First-principles data

Crystal	Symmetry	System	Theory	Remark	Lowest optical phonon frequency at Γ (imaginary shown as negative) [cm-1]
LuFe2Si2	I4/mmm	-	WC	-	119.3
VMgAsO2F8	Cm	-	r²SCAN+D3(BJ)	-	37.47
hcp aluminum	P63/mmc	-	r2SCAN meta-GGA	-	162.6
BaBi2Te4	R-3m	-	rVV10	-	25.74
HfZrMo2	P4/mmm	-	DFT (PBEsol)	-	96.23
δ-SnAu	P63/mmc	uniaxial strain ε = +1% along [0001]	GAM	-	48.62
SrNbNO2	I4cm	-1% uniaxial strain along [110]	HSE06 hybrid DFT	-	55.51
VSc3O4Br4	Fmm2	at 1.5 gigapascals	r²SCAN+D3(BJ)	-	55.80
NiBa	P63/mmc	-	MACE-MPA-0 (machine-learned potential)	-	38.22
BiZnRb	P-6m2	-	PET-OMat-S (machine-learned potential)	-	39.34
AuRhTi4	P4/mmm	-	MACE-MPA-0 (machine-learned potential)	-	79.33
ZnPb3S3Te	R3m	-	BLYP	doubtful: it relaxed to a cell whose proportions differ from the given one's by over 8%	30.55
ordered Ga0.4Sc0.6N	C2/m	-	r2SCAN meta-GGA	-	41.16
In2Ag2SeSTe2	P1	-	r2SCAN meta-GGA	-	27.04
Y2Ga2Se	R-3m	-	PET-OMat-S (machine-learned potential)	-	117.5
CuKO	I4/mmm	-3% biaxial strain parallel to (001)	HSE06 hybrid DFT	-	56.27